Si [Fd-3m], ordered alloy with Sn on 1 of 32 Si sites, neutral Si31Sn cell of symmetry I-43m, in shear on (111) along [11-2], other stresses relaxed by r²SCAN → elastic strain energy per atom at a shear strain of 21% 129.6 meV per atom, elastic strain energy per atom at a shear strain of 24.5% 166.3 meV per atom, elastic strain energy per atom at a shear strain of 28% 205.3 meV per atom, elastic strain energy per atom at a shear strain of 31.5% 245.8 meV per atom, elastic strain energy per atom at a shear strain of 35% 286.1 meV per atom, elastic strain energy per atom at a shear strain of 38.5% 325.9 meV per atom
gas-phase ion-pair formation e⁻ + SiMe2Ph → SiMe2⁺ + Ph⁻ + e⁻ by PBE0-D3(BJ)//ωB97X-D3(BJ) (remark: not checked against measurements) → thermodynamic threshold (T = 0 K) 9.96 eV
gas-phase dissociative ionization e⁻ + TaCl3(NMe2) → TaCl2(NMe2)⁺ + Cl + 2 e⁻ by r2SCAN-D4//ωB97X-D3(BJ) (remark: not checked against measurements) → thermodynamic threshold (T = 0 K) 11.03 eV
pentatungsten trisilicide (W5Si3) [I4/mcm], Si_{i} defect, lowest-energy non-dumbbell interstitial found, in an open site by r2SCAN + dilute-defect thermodynamics with r2SCAN vibrations (remark: not checked against measurements) → log10 c_eq (per lattice site) at 400 °C, stoichiometric composition -36.6, log10 of the equilibrium defect site fraction (per lattice site) at 400 °C, 0.2 at.% Si excess -32.7, log10 of the equilibrium defect site fraction (per lattice site) at 400 °C, 0.2 at.% W excess -38.0